Computed values

hexagonal tripotassium antimonide by r2SCAN+rVV10 -> formation enthalpy -0.55 eV atom⁻¹; vs measured: formation enthalpy = -0.487 eV/atom (hexagonal DO18, 298 K)
(100) YNi₄In surface [F4̄3m, #216], spin-unpolarized by r²SCAN -> E_surf 1.73 J m-2
LaNiSi2 [Cmcm], (150) surface, no spin by r²SCAN -> electron work function 3.71 eV
GaSe, doped with 10^17 cm⁻³ Cd, grown at 600 °C with anion share 1 by VASP (PBEsol) (remark: in holes, at the solubility limit) -> log₁₀(doping limit/cm⁻³) 17.24